| formula | space group | case | method | remark | volume [Å³/atom] |
|---|---|---|---|---|---|
| cubic double perovskite TaAlSr2O6 | - | uniaxial strain ε = -1.2% along [001] | BEEF-vdW | - | 12.1 |
| indium selenide InSe | #12 | +0.75% (100) biaxial strain | optB88-vdW | doubtful: it relaxed to a cell whose proportions differ from the given one's by over 8% | 27.8 |